Simulation summary

When the dissociation of aqueous [Ga(H$_{2}$PO$_{4}$)(H$_{2}$O)$_{5}$]²⁺ into [Ga(H$_{2}$PO$_{4}$)(OH)(H$_{2}$O)$_{4}$]⁺ and H⁺ (ligand, in any protonation state: phosphate) is calculated with ωB97M-V/SMD//B3LYP-D4 with 12 explicit outer waters plus a DLPNO-CCSD(T) correction found without them (remark: the same calculation in ωB97M-V/SMD missed its lab check; the method's mean absolute error on like measurements is 1.9 log units), the pK_a at 25 °C is 5.7.